Computed values

When the etch step (*O)SiF3 + Cl2(g) → *OCl + SiClF3(g) (Cl2 breaking the last Si-O back bond; once the site has reacted with 3 HF) on bare α-quartz SiO<sub>2</sub>(0001) closed by siloxane bridges (in-plane cell area of 1.44 nm²) is calculated with HSE06-D3(BJ)//r²SCAN+rVV10 (remark: r2SCAN+rVV10 missed its lab check on barriers; a lower path may exist), the barrier height ΔE‡ above the adsorbed pre-reaction complex is 3.05 eV, the barrier height relative to the separated reactants is 2.81 eV, the energy barrier for the back reaction from the adsorbed product complex is 1.66 eV and the maximum energy increase from any state to any later state along the reaction path, counting desorption is 3.05 eV. When the reaction N-H* + Ga(NMe2)3 → N-Ga(NMe2)2* + HNMe2 (first ligand exchange) on β-Si3N4(0001) with 6.0 NH2 and 6.0 NH per nm² (1.50 nm² cell) is calculated with HSE06-D3(BJ)//r²SCAN+rVV10 (remark: r2SCAN+rVV10 missed its lab check on barriers), the intrinsic activation energy (adsorbed state to transition state) is 0.60 eV, the E<sub>TS</sub> relative to the separated reactants is -0.62 eV, the back-reaction barrier from the surface-bound products is 1.04 eV and the overall barrier height including desorption, max(E<sub>j</sub> − E<sub>i</sub>) over all states i and later states j is 1.13 eV. We ran r²SCAN+rVV10 on the etch step (*Si)2(*SiBr)SiBr + H(g) → (*Si)(*SiBr)SiHBr + *Si• (H• breaking the Si-Si back bond) on (2×1) Si(100) with Br on every dimer atom, one each (cell area 1.18 nm²) (remark: this method missed its lab check on barriers; semilocal DFT tends to lower or remove radicals' barriers; the saddle may be that of another motion) and found that its barrier height measured from the adsorbed state is 0.03 eV, its TS energy relative to separated reactants is -0.06 eV, its reverse activation barrier, E<sub>a</sub>,rev is 0.73 eV and its maximum energy climb along the reaction path, from any state to a later one is 0.03 eV.